Simulation summary

| crystal | symmetry | method | result |
|---|---|---|---|
| tetragonal AgZnIn4 | I422, tetragonal | DFT (r2SCAN) | shear modulus 17 GPa; Young's modulus 47 GPa |
| trigonal Ti3Nb2CN4 | P-3m1, trigonal | DFT (r2SCAN) | theoretical band gap 0.00 eV |
| trigonal Ti3Mo4C7(01-11) slab | P3m1, trigonal | DFT (r2SCAN) | specific surface energy 3.13 J m⁻² |
| tetragonal SrAg2SiSe4 | I-42m, tetragonal | revTPSS | volume 24.7 Å³/atom |
| rhombohedral BiSiSe2 | R-3m, rhombohedral | r²SCAN+rVV10 | volume 24.4 Å³/atom |
| rhombohedral NF3 | R-3, rhombohedral | r²SCAN+rVV10 | crystal density 2.18 g/cm^3; formation energy with respect to competing phases 7 meV per atom; cohesive energy 2.43 eV atom⁻¹ |
| tetragonal Ga4SiTe4(210) slab | I-4, tetragonal | DFT (r2SCAN) | specific surface energy 0.51 J m⁻² |
| Mg3Be2N3F | P21/m | hybrid DFT (HSE06) | theoretical band gap 3.19 eV |